- Be₈Cu₂MgCd (P4̄m2), superlattice with 1/1 periodicity: SCAN (remark: doubtful: it includes the strain energy of another functional's geometry) formation energy -0.02 eV/atom
- TiTaMo (Imma): PET-OMAD-S (machine-learned potential) formation energy -0.04 eV/atom
- Zr₄CN₃ (C2/m): optB86b-vdW formation energy -1.77 eV/atom
- YScAlN₃ (P2/m), superlattice with 1/1 periodicity: PET-OMAD-S (machine-learned potential) formation energy -1.59 eV/atom
- In₂B₂N₂SbAs (R3m), superlattice with 1/1 periodicity: DFT-r2SCAN formation energy -0.06 eV/atom
- RuSi₂ (Fm3̄m): PET-OMat-S (machine-learned potential) formation energy -0.29 eV/atom [measured: RuSi2 (phase not stated): formation enthalpy = -16 kcal/mol (298 K)]
- Rb2Li2SeS (P4mm), 1 + 1 superlattice: DFT-r2SCAN formation energy -1.40 eV/atom
- ZrS₂, 2D sheet: SCAN (remark: doubtful: it includes the strain energy of another functional's geometry) formation energy -1.83 eV/atom
- Pd₂SiGe (Pmc2₁), superlattice with 1/1 periodicity: rSCAN (remark: doubtful: it includes the strain energy of another functional's geometry) formation energy -0.45 eV/atom
- CuAgIn₅Sn (P4mm), superlattice with 1/1 periodicity: PET-MAD-S 1.6 (machine-learned potential) formation energy 0.05 eV/atom
- NbWSe₂S₂ (P6̄m2), superlattice with 4/4 periodicity: DFT (LDA) (remark: doubtful: it includes the strain energy of another functional's geometry) formation energy -0.93 eV/atom
- K₂CdPbPSb (Pm), superlattice with 1/1 periodicity: DFT-PBEsol (remark: doubtful: it includes the strain energy of another functional's geometry) formation energy -0.23 eV/atom
- HfTiCN (P3m1), superlattice with 1/1 periodicity: MACE-MPA-0 (machine-learned potential) formation energy -1.26 eV/atom
- Cu2RhNiAl4 (Pmm2): DFT-r2SCAN formation energy -0.58 eV/atom
- TaVNbCN2 (Amm2), 2 + 2 superlattice: DFT-PBEsol formation energy -0.91 eV/atom
- Na₂TaNbO₆ (Pmm2), superlattice with 2/2 periodicity: DFT-r2SCAN formation energy -2.84 eV/atom
- HfSn₃Se₄S₄ (R3m), superlattice with 1/1 periodicity: LAK (remark: doubtful: it includes the strain energy of another functional's geometry) formation energy -0.68 eV/atom
- MnFeCoNi (Pmmn), superlattice with 1/1 periodicity: PET-OMat-S (machine-learned potential) formation energy 0.04 eV/atom
- SnGeSe₄ (P3̄m1), superlattice with 1/1 periodicity: r²SCAN+rVV10 (remark: doubtful: it includes the strain energy of another functional's geometry) formation energy -0.28 eV/atom
- Ga₂ScAlAs₄ (Pc), superlattice with 2/2 periodicity: DFT-PBE formation energy -0.47 eV/atom
- In₂GaAlSb₂As₂ (Pm), superlattice with 1/1 periodicity: PET-OMat-S (machine-learned potential) formation energy -0.18 eV/atom
- MgGeO₃ (Cm): DFT-r2SCAN (remark: doubtful: it includes the strain energy of another functional's geometry) formation energy -2.16 eV/atom [measured: MgGeO3 (phase not stated): formation enthalpy = -1208.3 kJ/mol (298 K)]
- NaLiTi4O6 (P-3m1), 1 + 1 superlattice: SevenNet-l3i5 (machine-learned potential) formation energy -2.50 eV/atom
- TiWC (P3m1): DFT-PBEsol formation energy -0.51 eV/atom
- Li₂VSeS (Cmm2), superlattice with 2/2 periodicity: DFT-PBE (remark: doubtful: it includes the strain energy of another functional's geometry) formation energy -0.83 eV/atom
- SrPdPt (Imma), superlattice with 1/1 periodicity: LAK (remark: doubtful: it includes the strain energy of another functional's geometry) formation energy -0.79 eV/atom
- NbO₂F (P4/mmm): DFT-PBEsol formation energy -2.80 eV/atom
- Mg₆SSe₅ (Cm): DFT-r2SCAN formation energy -1.50 eV/atom
- InGaTe2, sheet: PBE+D3(BJ) formation energy -0.20 eV/atom
- MoWSe₂Te₂ (P6̄m2), superlattice with 1/1 periodicity: PBE+D3(BJ) formation energy -0.35 eV/atom
- GaAlO₃ (Cm): SevenNet-0 (machine-learned potential) formation energy -2.46 eV/atom
- MnCdAsI (P3m1): MACE-MPA-0 (machine-learned potential) formation energy -0.12 eV/atom